First-principles data

freestanding Hf0.5Zr0.5O2 membrane with (101) faces and 6 cation layers, derived from the tetragonal P42/nmc polymorph, indexed on a 3.6 × 3.6 × 5.2 Å cell, Hf and Zr in alternate planes, with 2 H2O taken up on each face, doped with 1 Ti for Hf per 45 Å² cell, dopants in the middle layers
functional: one-shot HSE06 on r2SCAN+rVV10 orbitals and geometries
remark: not checked against measurements; the doped film is only metastable
dopant formation energy with rutile TiO2 as source and monoclinic HfO2 as sink: 0.237 eV per Ti

an O vacancy near the interface of amorphous ZrO2 on amorphous SiO2, 2.0 Å into the amorphous ZrO2 from interface 2, at a site bonded to 3 Zr
functional: hybrid DFT (HSE06)
remark: one site in one model
total spin moment in charge state 0: 0.00 Bohr magnetons
R_min(Zr-Zr) across the vacancy (charge 0): 3.18 angstrom

SiH4 on TaSi2(10-12) with Si termination and an Cl precoverage of 9.2 per nm², lateral cell area: 1.53 nm²
functional: rev-vdW-DF2
remark: the surface itself rearranges; an adsorbed state may be short-lived; the layer has a lower arrangement that the search missed; may include a further rebuilding of the surface; the layer is metastable
q_Bader(ads): 0.01 e
adsorption-induced work function change: -0.01 eV
highest harmonic vibrational frequency of the adsorbate: 2182 cm-1

(Be, Hf)-codoped w-AlN with Be on 12.5% and Hf on 12.5% of cation sites, fully relaxed, one Al36Be6Hf6N48 SQS, uniform switching through the layered hexagonal (P6_3/mmc) structure
functional: DFT (r2SCAN)
remark: not checked against measurements
ferroelectric switching energy barrier: 175.7 meV per formula unit
total energy change on polarization reversal with the dopant configuration frozen: -3.6 meV per formula unit
spontaneous polarization Ps (half the switched charge along c): 121.5 μC/cm²

shorted capacitor of wurtzite Al0.67Sc0.33N (0001) on Mo(110) and under Ru(0001), 8 cation planes thick, ordered alloy with zigzag chains of the rarer cation, bcc Mo and hcp Ru strained to fit the film, abrupt single-domain model, polarized away from the top interface
functional: PBEsol with a finer k-mesh on r2SCAN+rVV10 geometries
remark: the same calculation in HSE06 missed its lab check
electron barrier height for polarization directed away from the interface: 1.26 eV
electron injection barrier at the electrode to which the polarization points: 1.10 eV
φBp at the interface where P points from the electrode into the film: 1.51 eV
Φp (P pointing toward the interface): 1.68 eV

amorphous 2:1:3 indium-gallium-zinc oxide, O atom (bonded to 1 In and 3 Zn; 3.33 Å from the defect) at an O vacancy (charge 0; the missing O was bonded to 1 In, 1 Ga and 2 Zn; nearest metals Zn at 1.6 Å, Zn at 1.6 Å, In at 2.0 Å, Ga at 2.3 Å and Zn at 3.3 Å)
functional: DFT (r2SCAN)
remark: not checked against measurements; a learned potential made the glass; with the core hole its sign may differ
initial-state O 1s core-level shift (CLS) from the mean O binding energy in the defect-free film: -0.10 eV
O 1s binding energy shift in the initial-state approximation, relative to the same atom without the defect: 0.35 eV

a-InGaZnO4 (low density, 5.24 g/cc), O atom (of a hydroxyl; neighbours Ga at 1.94 Å (which has 4 O), Zn at 2.11 Å (4 O), In at 2.24 Å (6 O); H at 0.974 Å; 0.97 Å from the defect) at interstitial H (charge +1; as a hydroxyl; nearest metals Ga at 2.3 Å, Zn at 2.6 Å, In at 2.6 Å, Zn at 3.1 Å and Zn at 3.4 Å), 1 eV line broadening, absolute energy scale set by the measured peak of ZnO
functional: LAK with a full core hole on r2SCAN geometries
remark: such values missed their lab check; a learned potential made the glass
photon energy at which the O K-edge absorption cross section first reaches 0.25 Mb: 534.27 eV
O K-edge XAS intensity-weighted average energy (IWAE, 528–548 eV): 539.47 eV
photon energy of the 1st of 3 absorption maxima at the oxygen K edge: 536.2 eV
O K-edge XAS peak position (peak 2 of 3): 540.1 eV
O K-edge absorption peak energy (3rd of 3 peaks): 542.5 eV

amorphous-phase Si2N2O, reaction Si-N + CH3OH → Si-OCH3 + H-N of one molecule with one Si-N bond, single bond of length 1.73 Å chosen for a low saddle-point energy, nearest neighbours 1 O and 3 N for the attacked Si and 3 Si for the leaving N, angles to the bond at the latter 93° and 156°
functional: r2SCAN+rVV10
remark: a learned potential made the glass; other bonds change too
ZPE correction to the energy of the reactant complex (relative to the isolated molecule and pristine glass): 0.14 eV

BSG (Si30B8O72, B:Si = 4:15), one NH3 molecule, at one cell's bottleneck, in a ring of 7 Si, 1 B and 8 O atoms, centred 1.77 Å from the nearest atom of the undisturbed glass, closest contact H to O 2.14 Å
functional: PBE0-D3(BJ) on r2SCAN+rVV10 geometries
remark: not checked against measurements; the glass is a bond-switching model; a lower path may be missing
permeation barrier (highest point on the lowest-barrier path through the glass, relative to the free gas): 0.44 eV
activation energy for diffusion, from the most stable site to the top of the easiest path through the glass: 1.67 eV

clean Ta(110), reaction MoF6 → MoF5* + F* (dissociative adsorption), lateral cell area of 1.23 nm²
functional: r2SCAN+rVV10
remark: the path was followed in a higher electronic state
ZPE shift of the initial-state adsorption energy (before reaction): -0.03 eV

amorphous ternary oxide containing gallium and zinc in a mole ratio of 2 to 1, O atom (bonded to 1 Ga and 2 Zn; 3.56 Å from the defect) at an O vacancy (charge +2; the missing O was bonded to 2 Ga and 1 Zn; nearest metals Ga at 2.3 Å, Zn at 2.3 Å, Ga at 2.4 Å, Ga at 3.1 Å and Ga at 3.4 Å)
functional: HSE06 on r2SCAN geometries
remark: such values missed their lab check; a learned potential made the glass
¹⁷O quadrupolar coupling constant C_Q: 4.95 MHz

an extra Pd atom in amorphous W36Si14N50, relaxed from the largest voids, mean over sites
functional: DFT (r2SCAN)
remark: not checked against measurements; a learned potential made the glass; an estimate, as the glass settled further at some sites
solution energy referenced to bulk Pd: 0.51 eV

wet-etch step in which aqueous OH⁻ breaks the Si-O bond of the SiO2 cluster model Si(OH)2F-OSiH3, microsolvated by 4 extra waters, 1 mol/L etchant, associative route
functional: LC-ωPBE-D3(BJ)/SMD//B3LYP-D4
remark: this method missed its lab check; the change with temperature is unreliable
per-bond log10 TST rate (rate in s⁻¹) for 1 M etchant at T = 80 °C: 3.5

monoclinic ZrO2, vanadium dopant on a zirconium site, charge -1, spin 1, about C1 symmetry, nucleus: O with 1 V at 2.02 Å and 2 Zr at 2.03 to 2.13 Å, 2.02 Å from the atom with the most spin
functional: DD-PBE0 on HSE06 geometries
¹⁷O isotropic hyperfine coupling constant: 1.06 MHz
¹⁷O anisotropic HFCC A_aniso (A∥ = A_iso + 2A_aniso): -1.16 MHz
eQV_zz/h at the ¹⁷O nucleus: -1.27 MHz
atomic spin population (Voronoi partitioning): 0.013 electrons

loss of one H atom from adsorbed CH3OH to the Ru(0001) surface, leaving CH3O* and H*, at a C2H5 precoverage of 5.9 per nm², lateral cell area: 1.02 nm²
functional: optB88-vdW//rev-vdW-DF2
remark: the same calculation in rev-vdW-DF2 missed its lab check on clean surfaces' barriers; it binds differently on the clean surface
transition-state energy relative to that on the clean surface, both referenced to the gas phase: 0.48 eV

monoclinic Ga2O3, Li(Ga)-N(O), charge +1, spin 1, on the Ga site with 4 O at a mean 1.84 Å and the O site with 3 Ga at a mean 1.91 Å, about C1 symmetry, nucleus: Ga with 5 O at 1.92 to 2.04 Å and 1 N at 2.20 Å, 2.2 Å from the atom with the most spin
functional: hybrid DFT (HSE06)
remark: the isotropic part lacks core polarization
gallium-69 hyperfine parameter along the principal axis of weakest coupling: 28.2 MHz
⁶⁹Ga principal hyperfine coupling constant (second largest in magnitude): 28.9 MHz
largest-magnitude principal value of the ⁶⁹Ga hyperfine tensor: 53.0 MHz